| Compound | Symmetry | Functional | Enthalpy of formation [eV atom⁻¹] |
|---|---|---|---|
| LaYGa2O6 | C2/c, no. 15 | r2SCAN | -2.99 |
| Al3CrO6 | P321, no. 150 | r2SCAN+U | -3.10 |